Calculated properties

MgZn2O3 [Cmc21] | MACE-MPA-0 (machine-learned potential) | volume per atom: 12.3 Å³ per atom
Zn3GeO4 [Cm], on the lattice of Sn3GeO4 | DFT-PBE (remark: doubtful) | N(E) within ~0.2 eV of EF: 0.071 states/eV per atom
PdNiIn3 [P3m1, No. 156], +1.5% uniaxial strain parallel to [0001] | DFT-PBE | calculated electronic band gap: 0.00 eV
FeCoPtNi [Pmmm, No. 47], ε_biax = +1% in the (001) plane | DFT (LDA) | N(E) within ~0.2 eV of EF: 0.808 states/eV per atom | spin polarization near the Fermi level: -38.36 % | maximum local spin moment: 2.796 μ_B
RuCuAl2 [Cmme, No. 67], +1.2% uniaxial strain parallel to [100] | MACE-MPA-0 (machine-learned potential) | volume per atom: 13.6 Å³ per atom
PbSnAsF [Amm2, No. 38] | DFT (LDA) (remark: doubtful; without LO-TO splitting) | highest optical phonon frequency at Γ: 187 cm⁻¹
ZrHf2S4Se2 [P3m1, No. 156], ε_biax = +0.5% in the (0001) plane | PBE+D3(BJ) | out-of-plane strain ε⊥ for the (0001) orientation: -0.204 %
Co2PSb [P-6m2] | DFT-PBEsol | volume per atom: 13.9 Å³ per atom
B2NP [R3m, No. 160], ε_biax = +1% in the (0001) plane | DFT (LDA) | strain energy: 2.834 meV atom⁻¹ | mean in-plane stress σ∥ (positive = tensile): 5.182 GPa
FeSbAs [Pmn21], -1% biaxial strain in the (001) plane | PET-OMAD-S (machine-learned potential) | strain energy: 3.151 meV atom⁻¹ | mean in-plane stress σ∥ (positive = tensile): -3.006 GPa
ordered Li0.5Cs0.5Br [P4/mmm, No. 123] | DFT-PBE | D_calc: 3.877 g/cm³ | average distance from each atom to its closest neighbor: 3.437 Å | cell parameter a: 3.945 Å | unit-cell parameter c: 24.74 Å | first-shell ⟨d⟩ at the Cs site: 3.806 Å
CrNiTe2 [P-3m1, No. 164] | DFT-r2SCAN (remark: doubtful) | total magnetic moment per atom: 0.59 μB/atom
TiTaNb2Co8 [P3m1, No. 156] | SevenNet-0 (machine-learned potential) | Voigt–Reuss–Hill shear modulus: 48.37 GPa | Hill Young's modulus EH: 135.0 GPa | C11: 297.5 GPa | C12: 182.8 GPa | C13: 169.0 GPa | C33: 297.7 GPa
MgCd3 [P-6m2] | PET-OMat-S (machine-learned potential) | Voigt–Reuss–Hill shear modulus: 7.31 GPa | Hill Young's modulus EH: 20.61 GPa | C11: 46.22 GPa | C12: 29.20 GPa | C13: 36.13 GPa | C33: 49.19 GPa; vs measured: MgCd3 (P63/mmc): shear modulus 11 GPa (Voigt average from measured stiffnesses)
ReSSe [P-6m2] | r2SCAN+rVV10 | ΔEf: -0.26 eV atom⁻¹
YLuTa2O8 [P2, No. 3], ε_biax = +2.4% in the (010) plane | DFT-r2SCAN | volume per atom: 12.4 Å³ per atom
Mg3Mn20P6 [Fm-3m, No. 225] | DFT-PBE | cell parameter a: 11.24 Å
cuprite dicopper oxide | revPBE | calculated electronic band gap: 0.46 eV; vs measured: band gap 2.1 eV (cuprite)
MoRh3 [Pm-3m, No. 221] | DFT-r2SCAN | ΔEf: -0.20 eV atom⁻¹
Fe2CoNi [P4/mmm, No. 123] | DFT-PBEsol | ΔEf: 0.04 eV atom⁻¹
Zn3SeTe2 [I-4m2, No. 119] | PBEsol+D3 | bulk modulus: 59 GPa
ordered Cd0.25Zn0.75Se0.125S0.625Te0.25 [Cmm2, No. 35], ε_biax = -1% in the (001) plane | DFT-PBE | cell parameter a: 8.084 Å | length of lattice vector b: 8.109 Å | unit-cell parameter c: 11.73 Å | D_calc: 4.802 g/cm³ | average distance from each atom to its closest neighbor: 2.447 Å | shortest Cd nearest-neighbour distance: 2.563 Å
ordered Hf0.5Zr0.5SiO4 [I-4m2, No. 119], ε_biax = +3% in the (001) plane | SevenNet-l3i5 (machine-learned potential) | strain energy: 19.73 meV atom⁻¹ | mean in-plane stress σ∥ (positive = tensile): 8.812 GPa
TiGeSi [C2/c], -1.6% biaxial strain in the (001) plane | PET-MAD-S 1.6 (machine-learned potential) | strain energy: 5.407 meV atom⁻¹ | mean in-plane stress σ∥ (positive = tensile): -3.856 GPa